Computed values

r²SCAN+D3(BJ) gives a neutral vanadium vacancy ($\mathrm{Vac_{V}}$) in ZrVPt$_{6}$ (#123) (32-atom simulation cell) a DOS within ~0.4 eV of E$_{F}$ of 0.651 states/eV per atom, a near-E$_{F}$ spin polarization of 32.31 %, a M$_{tot}$ per cell of 3.308 Bohr magnetons and a maximum local spin moment of 1.632 Bohr magnetons.

WC gives La incorporated on the Ba sublattice ($\mathrm{La_{Ba}}$) in Ba$_{2}$Ag$_{3}$Sn$_{5}$ (#21) (1 of 6 replaced) (remark: doubtful: it includes the strain energy of another functional's geometry) a substitution energy of 0.7 eV.

v2-sregTM gives the (100) surface of NbRh5 (Cmmm) (3.8 Å film) a computed electronic band gap of 0.0 eV.

r²SCAN gives a (001) film of Sr2PdIn2 (about 11 Å thick (on the ordered crystal's own axes), with Sn for the outermost In) a computed electronic band gap of 0.0 eV.

MACE-MPA-0 (machine-learned potential) gives a neutral Ge vacancy ($\mathrm{V_{Ge}}$) in Fe$_{3}$GaGe$_{2}$ (#191) (pure-element reservoirs, 36-atom supercell) a formation energy of 2.4 eV.

GGA-PBEsol gives the (11$\bar{2}$0) Rh$_{2}$Sn$_{3}$ surface (#194) (8.3 Å slab) a work function Φ of 4.5 eV.

HSE06 predicts that a neutral Sc vacancy ($\mathrm{V_{Sc}}$) in ScRuPb$_{2}$O$_{6}$ (#14) (40-atom simulation cell) (remark: not the ground state) has a M$_{tot}$ per cell of 9.003 Bohr magnetons and a maximum local spin moment of 1.554 Bohr magnetons.

MS-PBEl predicts that the (110) surface of Hf3Si (I-4) (7.6 Å film) has a DOS within ~0.2 eV of E$_{F}$ of 0.999 states/eV per atom.